Ag<sub>5</sub>Zn [No. 167] by DFT (r2SCAN) → mean imaginary part of the interband dielectric function from 800 to 2500 nm 22
Rb<sub>2</sub>TlGe<sub>2</sub>Cl<sub>7</sub> [No. 12] by r2SCAN+rVV10 shifted to the HSE06 gap → refractive index at 589 nm normal to the ab plane 2.13, refractive index n along [100] at λ = 589 nm 2.37, index of refraction along b at a wavelength of 589 nm 2.42
CaY<sub>6</sub>Se<sub>8</sub> [No. 225] by r2SCAN+rVV10 → bulk modulus B<sub>0</sub> 74 GPa
AlAsSe<sub>4</sub> [No. 15] by r2SCAN+rVV10 → 46 component of the elastic stiffness tensor in Voigt notation -0.7 GPa
PbB<sub>12</sub>H<sub>12</sub> [No. 159] by r2SCAN shifted to the HSE06 gap → lowest photon energy with direct absorption coefficient α<sub>dir</sub> ≥ 1 μm⁻¹ 5.23 eV, calculated absorption threshold measured from the band-gap energy 0.33 eV, lowest photon energy with direct absorption coefficient α<sub>dir</sub> ≥ 10 μm⁻¹ 5.45 eV, direct absorption coefficient at 589 nm 0.00 per μm, theoretical maximum power conversion efficiency of a 0.5 μm thick solar cell from direct absorption 0.0 %
Ta<sub>2</sub>CrCo<sub>3</sub> [No. 166] by DFT (r2SCAN) → ε<sub>2</sub>^inter(0.5 eV) 110, ε<sub>2</sub>^inter(0.75 eV) 67, ε<sub>2</sub>^inter(1 eV) 43, ε<sub>2</sub>^inter(1.25 eV) 36, ε<sub>2</sub>^inter(1.5 eV) 35, ε<sub>2</sub>^inter(2 eV) 31
Ti<sub>2</sub>NiZn<sub>3</sub> [No. 191] by DFT (r2SCAN) → magnetization 0.089 T, spin polarization at the Fermi level 21 %
RbTl<sub>2</sub>CuO<sub>2</sub> [No. 58] by r2SCAN with spin–orbit coupling → spin-splitting energy ΔE (VB) 0.00 meV, spin-splitting parameter α of the valence band 0.00 eV Å, CB spin splitting 0.00 meV, coefficient α of the linear-in-k spin splitting in the conduction band 0.00 eV Å
La<sub>2</sub>CoPtN [No. 123] by DFT (r2SCAN) (remark: metallic, and in good metals electrons carry most of the heat) → Pugh's ratio B/G 2.66, longitudinal sound velocity v<sub>L</sub> 4.27 km s⁻¹, shear-wave speed c<sub>s</sub> 2.14 km s⁻¹, mean sound velocity v<sub>m</sub> 2.40 km s⁻¹, characteristic Debye temperature Θ 264 K, lower limit of lattice thermal conductivity 0.65 W/m·K
Ta<sub>4</sub>Nb<sub>4</sub>Mo<sub>3</sub> [No. 12] by DFT (r2SCAN) → 11 component of the elastic stiffness tensor in Voigt notation 280 GPa, 12 component of the elastic stiffness tensor in Voigt notation 173 GPa, 13 component of the elastic stiffness tensor in Voigt notation 182 GPa, 22 component of the elastic stiffness tensor in Voigt notation 269 GPa, 23 component of the elastic stiffness tensor in Voigt notation 181 GPa, 33 component of the elastic stiffness tensor in Voigt notation 244 GPa
NaZr<sub>2</sub>(AsO<sub>4</sub>)<sub>3</sub> [No. 167] by DFT (r2SCAN) → Pugh's ratio B/G 2.01, longitudinal sound velocity v<sub>L</sub> 6.12 km s⁻¹, shear-wave speed c<sub>s</sub> 3.35 km s⁻¹, mean sound velocity v<sub>m</sub> 3.74 km s⁻¹, characteristic Debye temperature Θ 444 K, lower limit of lattice thermal conductivity 1.1 W/m·K
C<sub>7</sub>H<sub>8</sub>S [No. 14] by r2SCAN+rVV10 → electron DOS effective mass 4.3 m0, CB effective density of states at 300 K 2.2e+20 per cm³, energy separation to the next conduction band 0.00 eV, effective mass of holes 3.8 m0, density of states effective mass of holes 5.5 m0, effective valence band density of states (300 K) 3.2e+20 per cm³
La<sub>5</sub>ZnGa<sub>4</sub> [No. 123] by DFT (r2SCAN) → plasma energy ħω_p 3.25 eV, RMS Fermi velocity 3.72 ×10⁵ m/s, ρ<sub>0λ</sub> product 21.9 ×10⁻¹⁶ Ω m², plasma frequency along the direction where it is lowest 2.98 eV, largest principal plasma frequency 3.37 eV, resistivity × MFP along the best axis 19.7 ×10⁻¹⁶ Ω m²
Sr<sub>2</sub>Rh<sub>4</sub>ZnSn<sub>3</sub> [No. 115] by DFT (r2SCAN) → CIELAB lightness 79, CIE 1976 a* coordinate 1, CIELAB yellow-blue coordinate b* 2, CIELAB chroma C* 2
LaCuF<sub>6</sub> [No. 166] by DFT (r2SCAN) → m<sub>n</sub>* parallel to the (001) plane 20 m0, c-axis electron effective mass 45 m0
La3Zn2Ga [Cmmm] by DFT (r2SCAN) → shear modulus G 23.7 GPa, Young's modulus (Y) 61.2 GPa, transverse contraction ratio 0.29, density ρ 6.41 g cm⁻³, incompressibility K 49.1 GPa, elastic anisotropy (universal index) 1.1
C<sub>14</sub>H<sub>17</sub>ClN<sub>2</sub> [No. 2] by r2SCAN+rVV10 shifted to the HSE06 gap → static refractive index n(0) 1.75, ε<sub>inf</sub> 3.08, refractive index at 589 nm 1.79, optical anisotropy Δn in the long-wavelength limit 0.145, birefringence at 589 nm 0.162, V<sub>d</sub> 29
SrMnRhGe<sub>2</sub> [No. 119] by DFT (r2SCAN) (remark: metallic, and in good metals electrons carry most of the heat) → Pugh's ratio B/G 1.57, longitudinal sound velocity v<sub>L</sub> 4.63 km s⁻¹, shear-wave speed c<sub>s</sub> 2.71 km s⁻¹, mean sound velocity v<sub>m</sub> 3.01 km s⁻¹, characteristic Debye temperature Θ 334 K, lower limit of lattice thermal conductivity 0.78 W/m·K
InZrF5 [C2/c] by DFT (r2SCAN) → splitting of the top two valence bands 0.67 eV
CaLaAuTe<sub>3</sub> [No. 11] by r2SCAN+rVV10 → shear modulus G 17.1 GPa, Young's modulus (Y) 44.8 GPa, transverse contraction ratio 0.31, density ρ 6.64 g cm⁻³, incompressibility K 38.5 GPa, elastic anisotropy (universal index) 0.67
Y4SiTeS2 [P2/m] by DFT (r2SCAN) → shortest Y–S bond length 2.76 Å, shortest Y–Si bond length 2.84 Å, shortest Y–Te bond length 3.01 Å
NiCr<sub>3</sub>(SO<sub>4</sub>)<sub>6</sub> [No. 146] by r2SCAN+U → formation energy per atom -1.68 eV/atom
Li<sub>2</sub>ZrBr<sub>6</sub> [No. 162] by r2SCAN+rVV10 → formation energy per atom -1.67 eV/atom
KCdRhF<sub>6</sub> [No. 74] by DFT (r2SCAN) → principal component of the electric field gradient at the rhodium site 6.23 ×10²¹ V/m², Rh quadrupolar asymmetry parameter η<sub>Q</sub> 0.02
Rb<sub>6</sub>U<sub>2</sub>Mo<sub>4</sub>O<sub>21</sub> [No. 2] by DFT (r2SCAN) → shortest Mo–O bond length 1.73 Å, shortest U–O bond length 1.81 Å, shortest Rb–O bond length 2.77 Å
PdBi [No. 194] by DFT (r2SCAN) → 11 component of the elastic stiffness tensor in Voigt notation 126 GPa, 12 component of the elastic stiffness tensor in Voigt notation 94.2 GPa, 13 component of the elastic stiffness tensor in Voigt notation 80.5 GPa, 33 component of the elastic stiffness tensor in Voigt notation 136 GPa, 44 component of the elastic stiffness tensor in Voigt notation 40.1 GPa
Mg<sub>9</sub>InAl<sub>2</sub> [No. 123] by DFT (r2SCAN) → formation energy per atom -0.03 eV/atom
KCo(SeO<sub>4</sub>)<sub>2</sub> [No. 12] by r2SCAN+U → energy offset ΔE to the next same-spin valence band 0.03 eV
Y5Pd2Au [I4/mcm] by DFT (r2SCAN) → formation energy per atom -0.69 eV/atom
MgGaRhO<sub>4</sub> [No. 91] by DFT (r2SCAN) → basal-plane hole effective mass 2.2 m0, hole effective mass along c 3.0 m0
Ca2LaBi5 [I4/mmm] by r2SCAN+rVV10 → avg. Bader vol. (Ca) 15.8 Å^3, avg. Bader vol. (La) 24.0 Å^3, avg. Bader vol. (Bi) 38.1 Å^3
Tl<sub>2</sub>PuSnS<sub>4</sub> [No. 10] by hybrid DFT (HSE06) → calculated bandgap energy 0.00 eV